Calculated properties

When an O atom (neighbours Zn at 1.91 Å (which has 4 O), Zn at 1.93 Å (4 O), In at 2.09 Å (6 O)) in amorphous In-Ga-Zn oxide (In:Ga:Zn = 1:1:2) (defect-free, quenched sample 3, 1 eV broadening, energy scale calibrated to ZnO's measured peak) is calculated with r2SCAN with a full core hole (remark: not checked against measurements; a learned potential made the glass), the O K-edge absorption cross section at the 1st of 2 peaks is 1.03 Mb and the maximum cross-section σ_max of O K-edge absorption peak 2 of 2 is 0.73 Mb.
When an O atom (neighbours Ga at 1.83 Å (which has 4 O), Zn at 1.89 Å (4 O), In at 2.05 Å (5 O)) in amorphous indium gallium zinc oxide with an atomic ratio of In:Ga:Zn = 1:2:1 (sample 2, generated by quenching, no defect introduced, smeared by 1 eV, energy axis anchored to the peak position measured for ZnO) is calculated with r2SCAN with half a core hole (remark: not checked against measurements; a learned potential made the glass), the O K-edge absorption cross section at the 1st of 4 peaks is 0.51 Mb, the maximum cross-section σ_max of O K-edge absorption peak 2 of 4 is 0.99 Mb, the O K-edge absorption cross section at the 3rd of 4 peaks is 1.05 Mb and the O K-edge XAS peak cross-section (peak 4 of 4) is 0.55 Mb.
We ran r2SCAN with half a core hole on an O atom (neighbours In at 2.00 Å (which has 5 O), In at 2.07 Å (5 O), In at 2.10 Å (6 O)) in amorphous indium gallium oxide with an atomic In:Ga ratio of 3:1 (sample 2, generated by quenching, no defect introduced, smeared by 1 eV, energy axis anchored to the peak position measured for ZnO) (remark: not checked against measurements; a learned potential made the glass) and found that its O K-edge absorption cross section at the 1st of 2 peaks is 1.02 Mb and its maximum cross-section σ_max of O K-edge absorption peak 2 of 2 is 1.09 Mb.
When an O atom (neighbours Zn at 1.93 Å (which has 4 O), In at 2.06 Å (6 O), In at 2.12 Å (5 O)) in amorphous InGaZnO4 (sample 2, generated by quenching, no defect introduced, smeared by 1 eV, energy axis anchored to the peak position measured for ZnO) is calculated with r2SCAN with a full core hole (remark: not checked against measurements; a learned potential made the glass), the O K-edge absorption cross section at the 1st of 4 peaks is 0.75 Mb, the maximum cross-section σ_max of O K-edge absorption peak 2 of 4 is 0.85 Mb, the O K-edge absorption cross section at the 3rd of 4 peaks is 0.95 Mb and the O K-edge XAS peak cross-section (peak 4 of 4) is 0.37 Mb.
When the mean spectrum of 8 random O atoms in amorphous indium zinc oxide with an atomic In:Zn ratio of 1:3 (sample 3, generated by quenching, no defect introduced, smeared by 1 eV, energy axis anchored to the peak position measured for ZnO) is calculated with LAK with a full core hole on r2SCAN geometries (remark: not checked against measurements; a learned potential made the glass), the maximum cross section σ_max of the sole O K-edge absorption peak is 0.91 Mb.
When an O atom (neighbours Ga at 1.86 Å (which has 4 O), Ga at 1.92 Å (5 O), Zn at 1.97 Å (4 O)) in amorphous indium gallium zinc oxide with an atomic ratio of In:Ga:Zn = 2:1:2 (sample 1, generated by quenching, no defect introduced, smeared by 1 eV, energy axis anchored to the peak position measured for ZnO) is calculated with r2SCAN with half a core hole (remark: not checked against measurements; a learned potential made the glass), the maximum cross section σ_max of the sole O K-edge absorption peak is 1.28 Mb.
When an O atom (neighbours Zn at 2.00 Å (which has 3 O), In at 2.09 Å (5 O), Zn at 2.17 Å (5 O), Zn at 2.19 Å (4 O); 2.9 Å from the defect) at an O vacancy (charge 0; the missing O was bonded to 2 In and 2 Zn; nearest metals In at 1.6 Å, Zn at 1.8 Å, Zn at 2.1 Å, In at 2.3 Å and Ga at 3.7 Å) in amorphous In-Ga-Zn oxide (In:Ga:Zn = 5:1:6) (1 eV broadening, energy scale calibrated to ZnO's measured peak) is calculated with LAK with a full core hole on r2SCAN geometries (remark: not checked against measurements; a learned potential made the glass), the O K-edge absorption cross section at the 1st of 5 peaks is 0.72 Mb, the maximum cross-section σ_max of O K-edge absorption peak 2 of 5 is 0.90 Mb, the O K-edge absorption cross section at the 3rd of 5 peaks is 0.60 Mb, the O K-edge XAS peak cross-section (peak 4 of 5) is 0.35 Mb and the O K-edge XAS peak cross-section (peak 5 of 5) is 0.42 Mb.
We ran r2SCAN with half a core hole on an O atom (of a hydroxyl; neighbours Ga at 1.90 Å (which has 5 O), Ga at 2.01 Å (6 O); H at 0.969 Å; 0.97 Å from the defect) at interstitial H (charge +1; as a hydroxyl; nearest metals Ga at 2.3 Å, Ga at 2.6 Å, Ga at 2.7 Å, Ga at 2.8 Å and Ga at 2.9 Å) in amorphous Ga2O3 (convolved with a 1 eV broadening function, energies calibrated on the observed peak of ZnO) (remark: not checked against measurements; a learned potential made the glass; includes a lasting rearrangement of the glass) and found that its O K-edge absorption cross section at the 1st of 2 peaks is 1.42 Mb and its maximum cross-section σ_max of O K-edge absorption peak 2 of 2 is 0.98 Mb.
We ran r2SCAN with a full core hole on an O atom (of a hydroxyl; neighbours Ga at 1.96 Å (which has 4 O), In at 2.27 Å (6 O), In at 2.30 Å (6 O); H at 1.001 Å; 1.0 Å from the defect) at interstitial H (charge +1; as a hydroxyl; nearest metals Zn at 2.4 Å, In at 2.6 Å, Ga at 2.6 Å, In at 2.8 Å and In at 3.1 Å) in amorphous indium gallium zinc oxide with an atomic ratio of In:Ga:Zn = 5:1:3 (convolved with a 1 eV broadening function, energies calibrated on the observed peak of ZnO) (remark: not checked against measurements; a learned potential made the glass) and found that its O K-edge absorption cross section at the 1st of 2 peaks is 1.05 Mb and its maximum cross-section σ_max of O K-edge absorption peak 2 of 2 is 1.39 Mb.
We ran LAK with a full core hole on r2SCAN geometries on an O atom (neighbours Ga at 1.87 Å (which has 5 O), In at 2.08 Å (6 O), In at 2.14 Å (5 O); 2.56 Å from the defect) at an O vacancy (charge 0; the missing O was bonded to 3 In and 1 Zn; nearest metals In at 1.7 Å, In at 2.1 Å, Zn at 2.3 Å, In at 2.4 Å and Zn at 3.3 Å) in amorphous indium gallium zinc oxide with an atomic ratio of In:Ga:Zn = 4:1:1 (convolved with a 1 eV broadening function, energies calibrated on the observed peak of ZnO) (remark: not checked against measurements; a learned potential made the glass; it may ionize in a larger cell) and found that its O K-edge absorption cross section at the 1st of 3 peaks is 1.21 Mb, its maximum cross-section σ_max of O K-edge absorption peak 2 of 3 is 0.75 Mb and its O K-edge absorption cross section at the 3rd of 3 peaks is 0.41 Mb.
When an O atom (of a hydroxyl; neighbours Ga at 1.86 Å (which has 4 O), In at 2.31 Å (6 O), Zn at 2.39 Å (5 O); H at 0.973 Å; 0.97 Å from the defect) at interstitial H (charge +1; as a hydroxyl; nearest metals Ga at 2.4 Å, In at 2.5 Å, Zn at 2.8 Å, Ga at 2.9 Å and In at 3.4 Å) in amorphous In-Ga-Zn oxide (In:Ga:Zn = 2:2:1) (1 eV broadening, energy scale calibrated to ZnO's measured peak) is calculated with r2SCAN with a full core hole (remark: not checked against measurements; a learned potential made the glass), the O K-edge absorption cross section at the 1st of 3 peaks is 1.43 Mb, the maximum cross-section σ_max of O K-edge absorption peak 2 of 3 is 0.87 Mb and the O K-edge absorption cross section at the 3rd of 3 peaks is 0.88 Mb.
We ran r2SCAN with a full core hole on an O atom (neighbours In at 2.05 Å (which has 4 O), In at 2.05 Å (5 O), In at 2.07 Å (5 O)) in amorphous indium gallium zinc oxide with an atomic ratio of In:Ga:Zn = 10:1:1 (sample 3, generated by quenching, no defect introduced, smeared by 1 eV, energy axis anchored to the peak position measured for ZnO) (remark: not checked against measurements; a learned potential made the glass) and found that its O K-edge absorption cross section at the 1st of 3 peaks is 0.81 Mb, its maximum cross-section σ_max of O K-edge absorption peak 2 of 3 is 0.83 Mb and its O K-edge absorption cross section at the 3rd of 3 peaks is 0.80 Mb.